Relaxed structures from a DFT study of an adatom of Si on free-standing monolayer MoSi2N4

They can include metastable forms and reference structures, such as a clean host or a free molecule. Learned potentials proposed many of the starting structures, and made any amorphous part.

A slab (Mo36N144Si73, charge +1, net moment 1 μB), relaxed in HSE06:
253
Lattice="17.2989 0 0 -8.6494 14.9813 0 0 0 23" pbc="T T F"
N 1.443 0.832 7.037
N 4.326 0.833 7.042
N 7.208 0.833 7.043
N 10.091 0.833 7.043
N 12.973 0.832 7.039
N 15.857 0.832 7.036
N 0.001 3.33 7.037
N 2.884 3.33 7.041
N 5.767 3.329 7.043
N 8.65 3.329 7.044
N 11.532 3.329 7.043
N 14.415 3.33 7.039
N -1.442 5.827 7.039
N 1.442 5.826 7.041
N 4.325 5.826 7.043
N 7.208 5.826 7.044
N 10.091 5.826 7.044
N 12.974 5.826 7.043
N -2.884 8.323 7.041
N 0 8.323 7.041
N 2.883 8.323 7.042
N 5.767 8.322 7.043
N 8.65 8.322 7.043
N 11.532 8.322 7.043
N -4.325 10.819 7.041
N -1.442 10.82 7.041
N 1.441 10.82 7.041
N 4.325 10.819 7.041
N 7.208 10.819 7.041
N 10.091 10.819 7.042
N -5.765 13.316 7.039
N -2.883 13.317 7.041
N 0 13.317 7.041
N 2.882 13.316 7.039
N 5.766 13.315 7.037
N 8.65 13.315 7.037
Si 0.001 1.665 7.521
Si 2.885 1.665 7.528
Si 5.767 1.665 7.533
Si 8.649 1.665 7.533
Si 11.532 1.665 7.531
Si 14.415 1.665 7.523
Si -1.441 4.163 7.524
Si 1.443 4.162 7.528
Si 4.326 4.162 7.532
Si 7.208 4.162 7.534
Si 10.09 4.162 7.534
Si 12.973 4.162 7.531
Si -2.883 6.659 7.53
Si 0 6.659 7.529
Si 2.884 6.659 7.531
Si 5.767 6.658 7.533
Si 8.649 6.658 7.534
Si 11.532 6.658 7.533
Si -4.325 9.155 7.532
Si -1.442 9.156 7.531
Si 1.442 9.155 7.531
Si 4.325 9.154 7.531
Si 7.208 9.154 7.532
Si 10.091 9.154 7.533
Si -5.766 11.651 7.53
Si -2.883 11.652 7.531
Si 0 11.652 7.531
Si 2.882 11.651 7.529
Si 5.766 11.651 7.528
Si 8.65 11.65 7.528
Si -7.206 14.148 7.523
Si -4.324 14.149 7.529
Si -1.441 14.149 7.532
Si 1.441 14.149 7.53
Si 4.323 14.148 7.524
Si 7.208 14.147 7.521
N 0.002 1.666 9.261
N 2.883 1.666 9.268
N 5.766 1.666 9.271
N 8.65 1.666 9.272
N 11.534 1.667 9.271
N 14.414 1.665 9.264
N -1.442 4.163 9.264
N 1.443 4.161 9.268
N 4.325 4.161 9.271
N 7.209 4.161 9.272
N 10.092 4.161 9.272
N 12.973 4.159 9.271
N -2.884 6.658 9.269
N 0 6.658 9.268
N 2.884 6.658 9.27
N 5.767 6.658 9.271
N 8.65 6.658 9.272
N 11.532 6.657 9.272
N -4.326 9.155 9.27
N -1.442 9.155 9.268
N 1.442 9.155 9.269
N 4.326 9.155 9.27
N 7.209 9.155 9.271
N 10.09 9.155 9.271
N -5.767 11.652 9.268
N -2.884 11.652 9.269
N 0 11.652 9.268
N 2.883 11.652 9.268
N 5.768 11.651 9.268
N 8.648 11.651 9.268
N -7.207 14.148 9.262
N -4.325 14.15 9.268
N -1.442 14.15 9.269
N 1.441 14.15 9.269
N 4.324 14.148 9.264
N 7.207 14.146 9.261
Mo 0.002 -0.001 10.485
Mo 2.884 0.001 10.496
Mo 5.766 0 10.5
Mo 8.649 0 10.5
Mo 11.532 0 10.498
Mo -1.441 2.5 10.487
Mo 1.443 2.498 10.498
Mo 4.325 2.497 10.502
Mo 7.208 2.497 10.502
Mo 10.092 2.497 10.503
Mo 12.975 2.496 10.502
Mo -2.884 4.994 10.498
Mo 0.001 4.995 10.497
Mo 2.884 4.994 10.5
Mo 5.767 4.994 10.502
Mo 8.65 4.994 10.503
Mo 11.533 4.993 10.503
Mo -4.325 7.491 10.5
Mo -1.442 7.491 10.499
Mo 1.442 7.491 10.499
Mo 4.325 7.49 10.501
Mo 7.208 7.49 10.502
Mo 10.091 7.49 10.502
Mo -5.767 9.987 10.5
Mo -2.883 9.988 10.499
Mo 0 9.987 10.499
Mo 2.883 9.987 10.499
Mo 5.766 9.986 10.5
Mo 8.649 9.987 10.502
Mo -7.208 12.484 10.496
Mo -4.325 12.485 10.499
Mo -1.442 12.485 10.499
Mo 1.441 12.484 10.499
Mo 4.324 12.483 10.497
Mo 7.208 12.483 10.497
Mo 5.765 14.979 10.487
N -0.016 1.655 11.722
N 2.879 1.662 11.734
N 5.765 1.664 11.733
N 8.65 1.664 11.733
N 11.536 1.662 11.734
N 14.439 1.651 11.73
N -1.443 4.159 11.725
N 1.441 4.162 11.73
N 4.324 4.161 11.733
N 7.208 4.161 11.734
N 10.092 4.161 11.735
N 12.978 4.16 11.735
N -2.883 6.658 11.73
N 0 6.657 11.73
N 2.883 6.658 11.731
N 5.766 6.658 11.733
N 8.65 6.658 11.734
N 11.533 6.658 11.733
N -4.325 9.156 11.731
N -1.442 9.155 11.73
N 1.441 9.155 11.73
N 4.325 9.155 11.731
N 7.208 9.156 11.733
N 10.091 9.156 11.733
N -5.768 11.653 11.73
N -2.884 11.653 11.73
N 0 11.652 11.73
N 2.884 11.653 11.729
N 5.766 11.653 11.73
N 8.65 11.657 11.734
N -4.327 14.15 11.73
N -1.442 14.149 11.731
N 1.442 14.149 11.73
N -7.213 14.152 11.723
N 4.327 14.151 11.725
N 7.209 14.168 11.723
Si 0.048 1.703 13.42
Si 14.369 1.692 13.428
Si -7.2 14.144 13.447
Si 7.198 14.088 13.421
Si 2.897 1.67 13.466
Si 5.769 1.665 13.468
Si 8.647 1.665 13.468
Si 11.52 1.667 13.466
Si -1.441 4.174 13.453
Si 1.453 4.175 13.462
Si 4.329 4.164 13.468
Si 7.208 4.162 13.469
Si 10.088 4.163 13.469
Si 12.965 4.171 13.467
Si -2.884 6.663 13.464
Si 0.001 6.663 13.464
Si 2.886 6.662 13.466
Si 5.767 6.658 13.468
Si 8.649 6.658 13.469
Si 11.531 6.661 13.468
Si 7.208 9.15 13.468
Si -4.325 9.156 13.466
Si -1.442 9.157 13.465
Si 1.441 9.156 13.465
Si 4.323 9.151 13.466
Si 10.092 9.152 13.468
Si -5.764 11.65 13.463
Si 2.879 11.649 13.463
Si 5.76 11.635 13.462
Si 8.652 11.638 13.466
Si -2.883 11.652 13.465
Si -0.002 11.652 13.465
Si -4.322 14.148 13.463
Si -1.442 14.149 13.466
Si 1.437 14.148 13.464
Si 4.314 14.142 13.452
N 1.434 0.832 13.967
N 4.325 0.831 13.964
N 7.208 0.831 13.962
N 10.09 0.831 13.964
N 12.979 0.831 13.967
N 15.868 0.826 14.046
N 0.001 3.336 13.955
N 2.883 3.33 13.963
N 5.766 3.329 13.963
N 8.65 3.328 13.964
N 11.534 3.329 13.966
N 14.419 3.326 13.968
N -1.442 5.826 13.959
N 1.442 5.83 13.962
N 4.324 5.827 13.962
N 7.208 5.826 13.963
N 10.092 5.826 13.964
N 12.975 5.828 13.964
N -2.883 8.324 13.96
N -0.001 8.324 13.959
N 2.882 8.324 13.961
N 5.765 8.323 13.962
N 8.65 8.323 13.963
N 11.533 8.324 13.962
N -4.325 10.821 13.96
N -1.442 10.82 13.959
N 1.44 10.82 13.959
N 4.321 10.817 13.961
N 7.207 10.82 13.963
N 10.092 10.82 13.964
N -5.77 13.319 13.958
N -2.885 13.317 13.96
N -0.001 13.316 13.96
N 2.883 13.317 13.959
N 5.761 13.312 13.955
N 8.646 13.323 13.967
Si 16.085 0.703 15.964

A slab (Mo36N144Si73, net moment 2 μB), relaxed in HSE06:
253
Lattice="17.2989 0 0 -8.6494 14.9813 0 0 0 23" pbc="T T F"
N 1.442 0.832 6.942
N 4.324 0.833 6.939
N 7.207 0.833 6.936
N 10.091 0.833 6.935
N 12.975 0.833 6.937
N 15.858 0.833 6.939
N 0 3.328 6.939
N 2.883 3.329 6.939
N 5.766 3.329 6.936
N 8.649 3.329 6.935
N 11.533 3.329 6.935
N 14.416 3.329 6.936
N -1.441 5.826 6.936
N 1.442 5.825 6.937
N 4.325 5.826 6.936
N 7.208 5.826 6.935
N 10.091 5.826 6.934
N 12.974 5.826 6.935
N -2.883 8.323 6.935
N 0 8.323 6.936
N 2.883 8.323 6.936
N 5.766 8.323 6.935
N 8.649 8.323 6.935
N 11.533 8.323 6.935
N -4.325 10.82 6.937
N -1.442 10.82 6.936
N 1.442 10.82 6.936
N 4.325 10.82 6.936
N 7.208 10.821 6.937
N 10.091 10.82 6.936
N -5.767 13.317 6.939
N -2.884 13.317 6.937
N 0 13.317 6.936
N 2.883 13.317 6.936
N 5.767 13.317 6.937
N 8.65 13.317 6.939
Si 0 1.665 7.438
Si 2.883 1.665 7.437
Si 5.766 1.665 7.434
Si 8.649 1.665 7.432
Si 11.533 1.665 7.432
Si 14.416 1.665 7.434
Si -1.442 4.161 7.434
Si 1.442 4.161 7.435
Si 4.325 4.161 7.434
Si 7.208 4.162 7.432
Si 10.091 4.162 7.432
Si 12.974 4.162 7.432
Si -2.883 6.658 7.432
Si 0 6.658 7.433
Si 2.883 6.658 7.433
Si 5.766 6.658 7.432
Si 8.649 6.659 7.432
Si 11.533 6.659 7.432
Si -4.325 9.155 7.432
Si -1.442 9.155 7.433
Si 1.442 9.155 7.433
Si 4.325 9.155 7.433
Si 7.208 9.155 7.432
Si 10.091 9.155 7.432
Si -5.767 11.652 7.434
Si -2.883 11.652 7.433
Si 0 11.652 7.433
Si 2.883 11.652 7.433
Si 5.767 11.652 7.433
Si 8.65 11.652 7.434
Si -7.208 14.149 7.438
Si -4.325 14.149 7.435
Si -1.442 14.149 7.433
Si 1.442 14.149 7.433
Si 4.325 14.149 7.433
Si 7.208 14.149 7.435
N 0 1.665 9.173
N 2.883 1.665 9.173
N 5.765 1.666 9.169
N 8.649 1.665 9.166
N 11.533 1.665 9.167
N 14.417 1.666 9.169
N -1.442 4.16 9.169
N 1.441 4.161 9.169
N 4.325 4.16 9.169
N 7.208 4.162 9.166
N 10.091 4.162 9.166
N 12.974 4.162 9.166
N -2.883 6.658 9.166
N 0 6.658 9.167
N 2.883 6.658 9.167
N 5.766 6.659 9.166
N 8.65 6.659 9.166
N 11.533 6.659 9.166
N -4.325 9.155 9.166
N -1.442 9.155 9.167
N 1.442 9.155 9.167
N 4.325 9.155 9.167
N 7.208 9.155 9.166
N 10.091 9.155 9.166
N -5.768 11.653 9.169
N -2.883 11.652 9.167
N 0 11.652 9.167
N 2.883 11.652 9.167
N 5.766 11.652 9.167
N 8.651 11.653 9.169
N -7.208 14.149 9.173
N -4.326 14.15 9.169
N -1.442 14.149 9.167
N 1.442 14.149 9.167
N 4.325 14.149 9.167
N 7.209 14.15 9.169
Mo 0 0 10.403
Mo 2.884 0 10.403
Mo 5.767 0 10.399
Mo 8.65 0 10.398
Mo 11.532 0 10.398
Mo 14.415 0.001 10.399
Mo -1.442 2.497 10.403
Mo 1.441 2.498 10.403
Mo 4.325 2.497 10.403
Mo 7.208 2.498 10.398
Mo 10.091 2.497 10.397
Mo 12.974 2.498 10.398
Mo -2.884 4.994 10.398
Mo -0.001 4.994 10.399
Mo 2.884 4.994 10.399
Mo 5.767 4.994 10.398
Mo 8.65 4.994 10.397
Mo 11.532 4.994 10.397
Mo -4.325 7.491 10.397
Mo -1.442 7.491 10.398
Mo 1.442 7.491 10.398
Mo 4.325 7.491 10.398
Mo 7.208 7.491 10.397
Mo 10.091 7.491 10.397
Mo -5.766 9.987 10.398
Mo -2.883 9.987 10.398
Mo 0 9.988 10.398
Mo 2.883 9.988 10.398
Mo 5.766 9.987 10.398
Mo 8.65 9.987 10.398
Mo -7.208 12.485 10.403
Mo -4.325 12.484 10.399
Mo -1.442 12.485 10.398
Mo 1.442 12.485 10.398
Mo 4.325 12.485 10.398
Mo 7.208 12.484 10.399
N 0.006 1.661 11.64
N 2.877 1.661 11.64
N 5.769 1.665 11.63
N 8.65 1.665 11.628
N 11.532 1.665 11.628
N 14.413 1.665 11.63
N -1.443 4.164 11.63
N 1.441 4.164 11.629
N 4.327 4.164 11.629
N 7.209 4.162 11.628
N 10.091 4.162 11.628
N 12.973 4.162 11.628
N -2.884 6.659 11.628
N -0.001 6.659 11.629
N 2.884 6.659 11.629
N 5.767 6.659 11.628
N 8.65 6.658 11.628
N 11.532 6.658 11.628
N -4.325 9.155 11.628
N -1.442 9.155 11.629
N 1.442 9.156 11.629
N 4.325 9.155 11.628
N 7.208 9.155 11.628
N 10.091 9.154 11.628
N -5.765 11.65 11.629
N 8.648 11.649 11.629
N -2.883 11.652 11.629
N 0 11.652 11.629
N 2.883 11.652 11.629
N 5.766 11.652 11.629
N -4.323 14.148 11.629
N -1.441 14.149 11.629
N 1.442 14.149 11.629
N 4.324 14.149 11.629
N 7.206 14.148 11.629
N -7.208 14.157 11.64
Si -0.024 1.679 13.37
Si 2.907 1.679 13.37
Si 5.773 1.666 13.364
Si 8.651 1.665 13.363
Si 11.531 1.665 13.363
Si 14.409 1.666 13.364
Si -1.446 4.167 13.364
Si 1.441 4.167 13.363
Si 4.329 4.167 13.364
Si 7.209 4.163 13.363
Si 10.091 4.162 13.362
Si 12.973 4.163 13.363
Si -2.884 6.66 13.363
Si 0 6.66 13.364
Si 2.884 6.66 13.364
Si 5.767 6.66 13.363
Si 8.65 6.658 13.362
Si 11.532 6.658 13.362
Si -4.324 9.154 13.363
Si -1.441 9.156 13.363
Si 1.442 9.156 13.364
Si 4.324 9.156 13.363
Si 7.207 9.154 13.363
Si 10.091 9.154 13.363
Si -5.763 11.646 13.364
Si 8.647 11.646 13.364
Si -2.882 11.651 13.364
Si 0 11.652 13.364
Si 2.883 11.652 13.363
Si 5.765 11.651 13.364
Si -7.208 14.121 13.369
Si -4.32 14.146 13.363
Si -1.44 14.149 13.364
Si 1.442 14.149 13.363
Si 4.323 14.149 13.364
Si 7.203 14.147 13.363
N 1.441 0.832 13.899
N 4.333 0.83 13.856
N 7.211 0.832 13.86
N 10.091 0.832 13.859
N 12.971 0.832 13.86
N 15.849 0.83 13.855
N -0.003 3.338 13.855
N 2.886 3.338 13.855
N 5.768 3.33 13.859
N 8.65 3.33 13.859
N 11.532 3.33 13.859
N 14.414 3.33 13.859
N -1.443 5.83 13.86
N 1.442 5.829 13.86
N 4.326 5.83 13.86
N 7.208 5.827 13.859
N 10.091 5.826 13.859
N 12.974 5.827 13.859
N -2.883 8.323 13.859
N 0 8.324 13.86
N 2.883 8.324 13.86
N 5.766 8.323 13.859
N 8.649 8.322 13.859
N 11.533 8.322 13.859
N -4.322 10.817 13.86
N -1.441 10.82 13.86
N 1.442 10.82 13.86
N 4.324 10.82 13.86
N 7.206 10.817 13.86
N 10.091 10.818 13.859
N -5.76 13.31 13.855
N -2.881 13.315 13.86
N 0.001 13.316 13.86
N 2.882 13.316 13.86
N 5.764 13.315 13.86
N 8.643 13.31 13.855
Si 1.441 0.83 16.066

A slab (Mo36N144Si73, charge -1, net moment 1 μB), relaxed in r2SCAN+rVV10:
253
Lattice="17.3378 0 0 -8.6689 15.015 0 0 0 23" pbc="T T F"
N 1.449 0.832 6.872
N 4.336 0.834 6.889
N 7.224 0.834 6.89
N 10.113 0.834 6.89
N 13.002 0.834 6.887
N 15.888 0.832 6.871
N 0 3.342 6.871
N 2.889 3.337 6.891
N 5.778 3.337 6.892
N 8.668 3.337 6.891
N 11.558 3.337 6.89
N 14.448 3.337 6.888
N -1.445 5.841 6.887
N 1.445 5.841 6.889
N 4.334 5.839 6.893
N 7.223 5.84 6.892
N 10.113 5.84 6.891
N 13.003 5.84 6.89
N -2.89 8.343 6.89
N 0 8.343 6.89
N 2.89 8.342 6.892
N 5.779 8.342 6.893
N 8.668 8.342 6.892
N 11.558 8.342 6.891
N -4.335 10.845 6.89
N -1.445 10.844 6.89
N 1.445 10.844 6.89
N 4.335 10.844 6.892
N 7.224 10.845 6.893
N 10.113 10.845 6.892
N -5.778 13.346 6.889
N -2.889 13.346 6.889
N 0 13.347 6.89
N 2.889 13.346 6.89
N 5.778 13.346 6.889
N 8.669 13.347 6.891
Si 0 1.669 7.362
Si 2.888 1.667 7.395
Si 5.777 1.668 7.394
Si 8.668 1.668 7.392
Si 11.56 1.668 7.392
Si 14.45 1.667 7.393
Si -1.443 4.17 7.393
Si 1.442 4.17 7.395
Si 4.331 4.17 7.396
Si 7.222 4.171 7.394
Si 10.114 4.171 7.393
Si 13.005 4.17 7.393
Si -2.889 6.673 7.392
Si 0 6.673 7.393
Si 2.888 6.672 7.395
Si 5.778 6.673 7.395
Si 8.668 6.674 7.393
Si 11.559 6.673 7.393
Si -4.335 9.176 7.392
Si -1.445 9.176 7.392
Si 1.445 9.176 7.393
Si 4.334 9.176 7.395
Si 7.224 9.177 7.395
Si 10.113 9.178 7.394
Si -5.78 11.68 7.394
Si -2.89 11.679 7.392
Si 0 11.678 7.392
Si 2.89 11.679 7.393
Si 5.779 11.681 7.395
Si 8.669 11.682 7.396
Si -7.224 14.183 7.395
Si -4.335 14.181 7.392
Si -1.445 14.181 7.392
Si 1.445 14.181 7.392
Si 4.335 14.182 7.393
Si 7.224 14.184 7.396
N 0 1.668 9.083
N 2.888 1.664 9.123
N 5.777 1.669 9.125
N 8.668 1.668 9.124
N 11.559 1.669 9.123
N 14.45 1.665 9.121
N -1.441 4.171 9.121
N 1.439 4.171 9.124
N 4.332 4.169 9.128
N 7.222 4.171 9.125
N 10.113 4.171 9.124
N 13.004 4.171 9.124
N -2.889 6.673 9.123
N 0 6.674 9.124
N 2.888 6.671 9.126
N 5.778 6.673 9.127
N 8.668 6.674 9.125
N 11.558 6.674 9.124
N -4.334 9.176 9.124
N -1.445 9.176 9.124
N 1.445 9.176 9.125
N 4.334 9.176 9.126
N 7.223 9.177 9.127
N 10.113 9.177 9.125
N -5.78 11.68 9.125
N -2.889 11.678 9.124
N 0 11.678 9.124
N 2.889 11.678 9.125
N 5.78 11.681 9.126
N 8.669 11.682 9.128
N -7.221 14.184 9.123
N -4.333 14.18 9.123
N -1.444 14.18 9.124
N 1.445 14.181 9.124
N 4.334 14.181 9.124
N 7.221 14.186 9.124
Mo 0 0.032 10.361
Mo 2.889 0 10.368
Mo 5.779 0 10.369
Mo 8.669 0 10.369
Mo 11.559 0.001 10.368
Mo 14.449 0.002 10.37
Mo -1.418 2.487 10.361
Mo 1.417 2.487 10.361
Mo 4.33 2.501 10.372
Mo 7.223 2.502 10.369
Mo 10.115 2.502 10.367
Mo 13.007 2.502 10.368
Mo -2.887 5.002 10.368
Mo -0.001 5.003 10.37
Mo 2.884 5 10.373
Mo 5.776 5.004 10.371
Mo 8.668 5.005 10.369
Mo 11.56 5.004 10.368
Mo -4.334 7.507 10.367
Mo -1.445 7.507 10.368
Mo 1.444 7.507 10.37
Mo 4.332 7.507 10.371
Mo 7.223 7.508 10.371
Mo 10.113 7.508 10.369
Mo -5.779 10.011 10.369
Mo -2.889 10.01 10.368
Mo 0 10.01 10.369
Mo 2.889 10.01 10.37
Mo 5.779 10.013 10.371
Mo 8.668 10.013 10.371
Mo -7.226 12.517 10.372
Mo -4.334 12.513 10.369
Mo -1.444 12.512 10.369
Mo 1.445 12.513 10.369
Mo 4.335 12.514 10.37
Mo 7.226 12.52 10.373
N 0.002 1.667 11.545
N 2.87 1.658 11.619
N 5.781 1.668 11.613
N 8.67 1.669 11.612
N 11.558 1.67 11.611
N 14.461 1.665 11.615
N -1.435 4.161 11.615
N 1.427 4.157 11.622
N 4.331 4.169 11.616
N 7.223 4.171 11.614
N 10.114 4.171 11.612
N 13.006 4.17 11.613
N -2.891 6.673 11.611
N -0.001 6.674 11.613
N 2.888 6.672 11.614
N 5.778 6.673 11.615
N 8.668 6.674 11.614
N 11.559 6.674 11.612
N -4.334 9.175 11.612
N -1.445 9.176 11.613
N 1.444 9.176 11.614
N 4.334 9.176 11.614
N 7.223 9.177 11.615
N 10.114 9.177 11.614
N -5.778 11.677 11.613
N -2.889 11.678 11.613
N 0 11.678 11.614
N 2.889 11.679 11.614
N 5.779 11.68 11.614
N 8.669 11.683 11.616
N -7.225 14.203 11.619
N -4.332 14.18 11.612
N -1.444 14.181 11.613
N 1.445 14.181 11.613
N 4.333 14.181 11.613
N 7.227 14.203 11.622
Si 2.893 1.671 13.337
Si 5.782 1.668 13.346
Si 8.672 1.668 13.345
Si 11.564 1.668 13.343
Si 14.468 1.671 13.34
Si -1.437 4.153 13.34
Si 4.327 4.168 13.349
Si 7.222 4.17 13.347
Si 10.115 4.17 13.345
Si 13.008 4.169 13.346
Si -2.887 6.669 13.343
Si -0.001 6.665 13.347
Si 2.883 6.666 13.347
Si 5.776 6.673 13.348
Si 8.668 6.674 13.347
Si 11.56 6.673 13.345
Si -4.333 9.174 13.345
Si -1.444 9.172 13.346
Si 1.445 9.173 13.347
Si 4.333 9.177 13.348
Si 7.223 9.179 13.348
Si 10.113 9.178 13.347
Si -5.777 11.677 13.346
Si -2.888 11.677 13.347
Si 0.002 11.677 13.347
Si 2.892 11.68 13.347
Si 5.782 11.688 13.347
Si 8.668 11.686 13.349
Si -7.224 14.177 13.337
Si -4.334 14.181 13.346
Si -1.443 14.18 13.347
Si 1.449 14.182 13.346
Si 4.342 14.186 13.347
Si 1.421 4.143 13.352
Si 7.237 14.215 13.352
N 4.344 0.835 13.84
N 7.229 0.834 13.846
N 10.116 0.835 13.845
N 13.004 0.839 13.838
N 2.885 3.332 13.846
N 5.778 3.337 13.846
N 8.669 3.337 13.845
N 11.559 3.338 13.844
N 14.448 3.337 13.849
N -1.448 5.836 13.838
N 1.443 5.831 13.841
N 4.333 5.838 13.847
N 7.223 5.84 13.847
N 10.113 5.84 13.845
N 13.003 5.839 13.844
N -2.889 8.34 13.845
N 0 8.339 13.846
N 2.889 8.339 13.847
N 5.779 8.342 13.847
N 8.668 8.342 13.847
N 11.558 8.342 13.845
N -4.332 10.84 13.846
N -1.443 10.842 13.846
N 1.446 10.843 13.847
N 4.336 10.846 13.847
N 7.224 10.847 13.847
N 10.113 10.845 13.846
N -5.775 13.339 13.84
N -2.887 13.345 13.846
N 0.003 13.346 13.846
N 2.892 13.348 13.846
N 5.786 13.352 13.841
N 8.671 13.353 13.846
N 15.86 0.835 13.93
N -0.017 3.366 13.93
N 1.507 0.799 13.959
Si -0.036 1.689 14.468
Si 1.315 0.91 16.129
